Computed values

Formula, Space group, System, Method, Remark, Result
"Ge(001)-(2×1):H surface, apart from the reacting sites", -, "reaction SiHCl3(g) → SiCl3* + H* (dissociative adsorption) at the two atoms of one dimer (bare Ge and bare Ge), 2.56 nm² cell", r2SCAN+rVV10, not checked against measurements, "binding energy before reaction (negative if bound) -0.41 eV; overall reaction energy, from the separated reactants to the product -1.90 eV"
α-quartz silicon dioxide, -, "F_i–H_i, charge -1, spin 1/2, about C1 symmetry, nucleus: Si with 4 O at 1.66 to 1.72 Å and 1 F at 1.70 Å, 2.18 Å from the atom with the most spin", HSE, this charge is never the stable one; the isotropic part lacks core polarization, smallest-magnitude principal value of the ²⁹Si hyperfine tensor 15.9 MHz; middle principal silicon-29 HFC value by magnitude 18.7 MHz; largest-magnitude principal value of the ²⁹Si hyperfine tensor 18.7 MHz
gaseous AlCl2(Me-amd)⁻, -, "doublet, anion of: dichloro(N,N'-dimethylacetamidinato)aluminium", ωB97X-D3(BJ), the ion is at best metastable, zero-point energy 3.613 eV
hydroxylated m-ZrO2(-111) with 4.5 × 10¹⁴ bridging OH/cm², -, "reaction [C4H10O3P]H* + Hf(NMe2)4 → [C4H10O3P]Hf(NMe2)3* + HNMe2 (Hf(NMe2)4 = tetrakis(dimethylamido)hafnium) at a full inhibitor layer of butylphosphonic acid (bound by BuPO3H2 + OH* → PC4H10O3* + H2O; 4.5 per nm²), 1.33 nm² cell", HSE06-D3(BJ)//r2SCAN+rVV10, "not checked against measurements; a product has no bond to the surface, and might desorb; other bonds change too; the reference layer relaxed to a lower form", adsorbed-product state energy with respect to the isolated reactants -1.48 eV
vapor-phase elimination of atomic F from CF2ClCF2Cl to give CF2ClCFCl, -, "parent molecule: 1,2-dichlorotetrafluoroethane", B2GP-PLYP-D3(BJ)//ωB97X-D3(BJ), not checked against measurements, BDE at 0 K 4.81 eV
Σ13 (510)[001] symmetric tilt grain boundary in bcc Mo, -, -, PBEsol + Landauer transport, the same calculation in r2SCAN missed its lab check, resistance-area product 0.560 fΩ m²; mean electron reflection probability 41.6 %; specific Landauer conductance (per unit area) 0.7425 ×10¹⁵ S/m²
Ge in place of one Si atom in the top plane of the Ru/Si-terminated CsCl-type RuSi(110) surface, -, -, BEEF-vdW on rescaled rev-vdW-DF2 geometries, the same calculation in rev-vdW-DF2 missed its lab check on pure metals, "substitutional formation energy E_form (Ge supplied by solid germanium, Si removed to solid silicon) 0.04 eV; E_segr from a like site at 4.2 Å depth to this site (negative if exothermic) -0.93 eV"
SrTl2, P63/mmc, r2SCAN structure, HSE, -, Fermi velocity averaged over the Fermi surface 7.14 ×10⁵ m/s
amorphous MoO3 with 4.1 OH per nm² (a model of molybdenum's native oxide), -, "reaction O-H* + Hf(NMe2)4 → O-Hf(NMe2)3* + HNMe2 (Hf(NMe2)4 = tetrakis(dimethylamido)hafnium) at a full inhibitor layer of (dimethylamino)trimethylsilane (bound by SiMe3(NMe2) + H* → SiC3H9* + C2H7N; 2.7 per nm²), less one molecule per cell,, 1.46 nm² cell", HSE06-D3(BJ)//r2SCAN+rVV10, not checked against measurements; its electronic state is in doubt; one patch of a glass that a learned potential made, "adsorbed-product state energy with respect to the isolated reactants -1.59 eV; reaction energy including product desorption, relative to the separated reactants -1.45 eV"
"OH/H-terminated Si(100)-(2×1) (one of each per dimer, all OH on the same side of the dimer row)", -, "O atom (in C2HF3O2; bonded to H and C) of reacted CF3COOH (inserted into a surface Si-Si bond), coverage 0.85 per nm²", r2SCAN ΔSCF on r2SCAN+rVV10 geometries, not checked against measurements; other products may be lower, O 1s core-level shift with respect to the O atom bound to H and C in gaseous CF3COOH -3.63 eV; initial-state part of the O 1s shift (relative to O bonded to H and C in gaseous CF3COOH) -1.39 eV; final-state (screening) part of the O 1s shift (relative to O bonded to H and C in gaseous CF3COOH) -2.24 eV
ordered Hf0.5Zr0.5O2, Cmmm, Mg_Zr center, DD-RSH-CAM, -, "spectral width of the emission at T = 300 K (e⁻ capture, initial q = -1) 0.81 eV"
p-OSG (SiCOH) with 2 CH3 per 3 Si (cell composition Si27C18O45H54), -, "reaction Si-O + HF → Si-F + H-O of one molecule with one Si-O bond, at one 1.64 Å bond picked for a low transition state, with the attacked Si bonded to 3 O and 1 C, and the leaving O to 2 Si at an angle of 128° to the bond, at the transition state", r2SCAN+rVV10, the glass is a bond-switching model, net Bader charge of the silicon atom under attack 3.14 e; Bader charge q(O) of the leaving atom -1.58 e; q_Bader(F of the molecule) -0.82 e; net Bader charge on the transferring H 0.70 e
cyclic adsorbate cyclo[C(CH2)CHCHCHCH] on an Ir(111) slab, -, -, rev-vdW-DF2, -, vibrational zero-point energy change accompanying adsorption 0.04 eV; net Bader charge of the adsorbate -0.15 e; change in work function due to adsorption of one adsorbate per 1.03 nm² -1.18 eV; largest harmonic frequency of the adsorbed species 3100 cm⁻¹
a-Si3N4 surface bearing 4.3 NH2 groups and 4.3 NH groups per nm², -, "reaction N-H* + MoO2Cl2 → N-MoO2Cl* + HCl at a full inhibitor layer of trichloro(propyl)silane (bound by Si(nPr)Cl3 + H* → SiC3H7Cl2* + HCl; 2.6 per nm²), 1.16 nm² cell, gas at 10 Pa", transition-state theory on rev-vdW-DF2//r2SCAN+rVV10, "not checked against measurements; from a constrained structure, not a true saddle; its edge-sharing tetrahedra may be unusually reactive; one patch of a glass that a learned potential made; the products lie above the transition state; the slab has a lower form; with estimated vibrations", activation energy for reaction out of the adsorbed state from the Arrhenius equation at 400 °C 1.01 eV; log10(k/s⁻¹) from the adsorbed state at 400 °C 4.8; log10 of the reaction probability at 400 °C -9.4
the gas-phase dissociative electron attachment e⁻ + ZnH(NH2) → Zn(NH2)⁻ + H, -, -, PBE0-D3(BJ)//ωB97X-D3(BJ), not checked against measurements, thermochemical threshold at 0 K 2.20 eV
hexagonal lanthanum(III) oxide, P-3m1, "diffusion of the Zr_La-V_La complex, path: the lowest for long-range travel within one plane, charge -2", r²SCAN, a rival form or path lies close; not checked against measurements, "migration barrier at a hydrostatic volumetric strain of -1.5% 1.906 eV; migration barrier at a hydrostatic volumetric strain of +1.5% 1.719 eV; migration barrier E_m (ε_biaxial = +2%, (001) plane) 1.658 eV; lowest migration barrier over all orientations with uniaxial stress along [100] giving -1% strain 1.808 eV; lowest migration barrier over all orientations with uniaxial stress along [100] giving +1% strain 1.821 eV"